Compound & Space group & Functional & Remark & Energy of mixing from K2AgBi and Cs2AgBi in the Cmcm structure [meV/atom] \\
\hline
monoclinic CsK$_{3}$Ag$_{2}$Bi$_{2}$ & Pm & r2SCAN meta-GGA & doubtful: it includes the strain energy of another functional's geometry & 12.66 \\
Cs3KAg2Bi2 & Pm & r2SCAN meta-GGA & doubtful: it includes the strain energy of another functional's geometry & 9.681 \\